Simulation summary

[MACE-MPA-0 (machine-learned potential)] Pb2ZnSSe2 (Imm2): lowest optical phonon frequency at Γ (imaginary shown as negative) = 32.05 cm^-1